Computed values

CdZn3Se4 [P-43m] was studied in the Wannier-Mott model (on r2SCAN's masses and permittivity) (remark: by the Wannier-Mott model), where its theoretical electron–hole binding energy counted in the optical gap E<sub>opt</sub> equals 0.03 eV.
Within the Wannier-Mott model (on r2SCAN's masses and permittivity), C40 chromium disilicide (remark: by the Wannier-Mott model) is found to have a theoretical electron–hole binding energy counted in the optical gap E<sub>opt</sub> of 0.02 eV.